Calculations on Al substituting for Sn in Ag2MnSnS4 (space group I-4) (1 in 4) with optPBE-vdW (remark: doubtful) yield a net spin magnetic moment per cell of 0.001 Bohr magnetons and a maximum spin magnetic moment on a single atom of 4.045 Bohr magnetons. Calculations on Fe substituting for Ir (FeIr) in cubic IrLa2Pd (space group Fm-3m, #225) (1 in 8) with HSE06 (remark: doubtful: the run may have ended in a false, metastable or unconverged electronic or spin state) yield a substitution energy E_sub of 2.54 eV.